Q: What does DFT (PBEsol) give for La2AgPbSi2 (Imm2)?
A: The crystallographic density D_x is 7.351 g/cm³, the mean nearest-neighbour distance is 2.734 Å, the lattice parameter along the a axis is 4.351 Å, the lattice parameter b is 4.423 Å, the cell length c is 15.24 Å and the average distance from the Ag site to its 3 nearest neighbors is 2.430 Å.

Q: What does rev-vdW-DF2 give for BN (P-6m2)?
A: The lattice parameter along the a axis is 2.512 Å, the cell length c is 6.514 Å, the crystallographic density D_x is 2.315 g/cm³ and the mean nearest-neighbour distance is 1.450 Å.
Experimentally, BN (P-6m2) has a = 2.504, c = 6.661 Å (α, hexagonal). Experimentally, BN (phase not stated) has a density of 2.3 g/cm³ (pyrolytic).

Task: estimate the DFT (PBE) result for Sn2ScNbO6 (P4/mmm).
Answer: V/N 13.6 Å³ per atom

Q: What does DFT (PBEsol) give for BaMnO3 (P63mc) (alternating spin-up and spin-down (0001) planes)?
A: The maximum atom-resolved spin moment is 2.378 μ_B and the ΔE vs. FM start is -284.4 meV per Mn atom.
In experiments on BaMnO3 (hexagonal, P63/mmc), the ordered moment is 3 μB (for Mn, 1.8 K).

Task: estimate the DFT (PBE) result for Cu2MgSiSe4 (P-3m1).
Answer: average DOS within approximately ±0.2 eV of the Fermi level 0.467 states/eV per atom

Task: estimate the HSE06@PBE result for ordered Al0.5In1.5O3 (R3) (under biaxial strain of -2% in the (10-10) plane).
Answer: theoretical bandgap energy 3.16 eV

Q: What does BLYP give for CdZnTe2 (P3m1)?
A: The hole effective mass (harmonic mean over directions) is 0.112 m_0.

Task: estimate the DFT (PBEsol) result for Ba2FeTeO6 (P4/mmm) (P4/mmm ordering, 33% unlike pairs).
Answer: V/N 13.6 Å³ per atom